Computed values

## aqueous [Sn(NH2OH)(H2O)4]²⁺, roughly square pyramidal, singlet, ligand bound by 1 O on N, protonated at amine N; ligand, in any protonation state: hydroxylamine
B3LYP-D4/C-PCM with no outer waters results
bond length from Sn to the ligand's O on N: 2.171 Å
shortest tin–water bond length: 2.426 angstrom
greatest tin–oxygen bond length to an aqua ligand: 2.728 angstrom